a-HfO2 (6.7 OH/nm²), reaction [C6H6N]* + MoCl5 → Cl* + [C6H6N]MoCl4 at a full inhibitor layer of aniline (bound by aniline + OH* → C6H6N* + H2O; 4.2 per nm²), 1.19 nm² cell
functional: rev-vdW-DF2//r2SCAN+rVV10
remark: not checked against measurements; from a constrained structure, not a true saddle; one patch of a glass that a learned potential made; the adsorbed precursor is ionized, so this holds only at about one per cell
ETS − EIS, with the adsorbed state as initial state (IS): 1.29 eV